Formula, Symmetry, Method, Remark, Result, experiment
TiFe5, Cmmm, DFT (r2SCAN), -, Ti 3d projected DOS at the Fermi level (states/eV per Ti atom) 0.46; Fe 3d projected DOS at the Fermi level (states/eV per Fe atom) 0.57, -
GdCdSn2, P4/mmm, DFT (r2SCAN), -, shortest Cd–Sn distance 3.25 Å; shortest Gd–Sn distance 3.25 Å, -
double perovskite LiLa2OsO6, -, DFT (r2SCAN), -, elastic constant C11 204 GPa; elastic constant C12 77.7 GPa; elastic constant C13 85.2 GPa; elastic constant C22 122 GPa; elastic constant C23 71.3 GPa; elastic constant C33 200 GPa, -
hexagonal NiSe, -, r2SCAN shifted to the HSE06 gap, -, computed blueshift of the absorption onset from the bandgap 0.61 eV; direct absorption edge (α = 10 μm⁻¹) 1.84 eV; direct absorption coefficient at 589 nm 32 per μm; ideal PCE at 0.5 μm absorber thickness (direct transitions only) 16.0 %, -
Co4AlGe, Pmc21, DFT (r2SCAN), -, Ge 4p PDOS per atom integrated over occupied states 3.1; barycentre of the filled part of the Ge 4p band referenced to the Fermi energy -4.84 eV, -
Cs3ReCl2F6, C2/m, DFT (r2SCAN), -, formation energy relative to the convex hull 42 meV atom⁻¹; E_coh 3.95 eV/atom; theoretical density 4.19 g/cc; formation enthalpy with spin-orbit coupling -2.494 eV/atom, -
CeS2, Pnma, DFT (r2SCAN), -, theoretical density 5.02 g/cc, density = 4.9 g/cm³ (orthorhombic)
Ca2PdPt3, R-3m, DFT (r2SCAN), -, elastic constant C11 234 GPa; elastic constant C12 102 GPa; elastic constant C13 87.0 GPa; elastic constant C33 217 GPa; elastic constant C44 50.1 GPa; elastic constant C14 11.3 GPa, -
Co2Ir, Cm, DFT (r2SCAN), -, density of electronic states at εF 0.78 per eV per atom, -
CaPt7Bi2P2, I4/mmm, DFT (r2SCAN), -, ⟨V_Bader⟩(Ca) 10.6 Å^3; ⟨V_Bader⟩(Pt) 20.8 Å^3; ⟨V_Bader⟩(Bi) 24.2 Å^3; ⟨V_Bader⟩(P) 14.4 Å^3, -
Tb2Fe3Si5, P4/mnc, DFT (r2SCAN), "metallic, and in good metals electrons carry most of the heat", K/μ 1.31; longitudinal sound velocity vL 6.32 km s⁻¹; vt 3.89 km s⁻¹; average sound speed v_avg 4.29 km s⁻¹; Debye temperature TD 522 K; minimal lattice thermal conductivity (k_min) 1.3 W m⁻¹ K⁻¹, -
Mn2Fe, I4/mmm, DFT (r2SCAN), -, ΔHf 0.05 eV/atom, -